We ran revTPSS on InGaSe2 (R3m) (remark: doubtful: it includes the strain energy of another functional's geometry) and found that its ΔE_f is -0.5 eV/atom.
We ran LDA on Ga2AsI (Cm, #8) (remark: doubtful: it includes the strain energy of another functional's geometry) and found that its ΔE_f is -0.2 eV/atom.